DFT results

Crystal  Space group  Functional  Imaginary part of the dielectric constant due to interband transitions at 3 eV  Imaginary part of the dielectric constant due to interband transitions at 5 eV
SrAg4Au intermetallic  F-43m  r²SCAN  4.9  2.9